compound  case  functional  remark  result
silylated SiO2 (α-cristobalite, (101) face) with 2.4 –OSi(CH₃)₃ and 2.4 residual OH per nm²  O atom (in C4H8O; bonded to C, and to Si of the surface) of reacted butanal (turned into C5H11O (with CH3 from the slab, on Si)), surface coverage 0.61 nm⁻²  r2SCAN+rVV10  one of several forms of this termination; other products may be lower  bond length O-C 1.43 Å; bond length O-Si (to the surface) 1.64 Å; height above the adsorbate-free surface's top heavy atom -0.3 Å
(111)-oriented CoSi2 with a bare surface ending in the atomic planes Si, Co, Si  O atom (bonded to C, and to Si of the surface) of intact adsorbed acetone, surface coverage 0.91 nm⁻²  r2SCAN+rVV10  a bond of the surface opens  bond length O-C 1.46 Å; bond length O-Si (to the surface) 1.67 Å; height above the adsorbate-free surface's top heavy atom 1.8 Å
hydroxylated α-Al2O3 (0001) facet with bridge-bonded OH at a surface concentration of 15.3/nm²  O atom (in C8H10O2Ru; bonded to C; one of 2 alike) of the adsorbed product of the step Ru(dmbd)(CO)3 → Ru(dmbd)(CO)2* + CO (dmbd = 2,3-dimethylbutadiene), surface coverage 0.73 nm⁻²  r2SCAN+rVV10  the product may have lower forms  bond length O-C 1.16 Å; height above the adsorbate-free surface's top heavy atom 3.1 Å
bare Mo(110)  O atom (bonded to C and Si, and to Mo of the surface) of intact adsorbed SiMe3(OEt), coverage 0.89 per nm²  r2SCAN+rVV10  -  bond length O-C 1.45 Å; bond length O-Si 1.71 Å; bond length O-Mo (to the surface) 2.36 Å; height above the adsorbate-free surface's top heavy atom 2.5 Å
bare Ru(0001) slab  O atom (bonded to C and Si, and to Ru of the surface) of intact adsorbed SiMe3(OEt), surface coverage 0.99 nm⁻²  r2SCAN+rVV10  at best metastable, as a reacted form is lower  bond length O-C 1.44 Å; bond length O-Si 1.69 Å; bond length O-Ru (to the surface) 2.36 Å; height above the adsorbate-free surface's top heavy atom 2.4 Å
Cl-terminated Si(100)-(2×1) (one Cl per dimer atom)  O atom (in C3H6O2; bonded to C, and to Si of the surface) of reacted EtCOOH (inserted into a surface Si-Si bond), surface coverage 0.85 nm⁻²  r2SCAN+rVV10  other products may be lower  bond length O-C 1.43 Å; bond length O-Si (to the surface) 1.65 Å; height above the adsorbate-free surface's top heavy atom -1.1 Å
bare Cu(111) slab  O atom (in C3H9GeO3; bonded to C and Ge, and to Cu of the surface; one of 2 alike) of reacted Ge(OMe)4 (split into C3H9GeO3 (on Cu) and CH3O (on Cu)), surface coverage 1.14 nm⁻²  r2SCAN+rVV10  other products may be lower  bond length O-C 1.42 Å; bond length O-Ge 1.85 Å; bond length O-Cu (to the surface) 2.14 Å; height above the adsorbate-free surface's top heavy atom 2.2 Å
H/Si0.5Ge0.5(100)-(2×1) with two H per dimer, one on each atom  O atom (in C4H9O; bonded to C, and to Si of the surface) of reacted butanal (turned into C4H9O (with H from the slab, on Si)), surface coverage 0.82 nm⁻²  r2SCAN+rVV10  one random arrangement of the alloy; other products may be lower  bond length O-C 1.44 Å; bond length O-Si (to the surface) 1.65 Å; height above the adsorbate-free surface's top heavy atom 1.6 Å
bare Ir(111) slab  O atom (in CO; bonded to C; one of 2 alike) of the adsorbed product of the step W(CO)5* → W(CO)4* + CO* (earlier: W(CO)6 dissociates at its bond to CO), surface coverage 0.98 nm⁻²  r2SCAN+rVV10  the product may have lower forms  bond length O-C 1.15 Å; height above the adsorbate-free surface's top heavy atom 3.2 Å
bare W(110) slab  O atom (bonded to C, and to 2 W of the surface) of intact adsorbed MeCHO, surface coverage 0.88 nm⁻²  r2SCAN+rVV10  -  bond length O-C 1.45 Å; shortest bond length O-W (to the surface) 2.06 Å; longest bond length O-W (to the surface) 2.21 Å; height above the adsorbate-free surface's top heavy atom 1.6 Å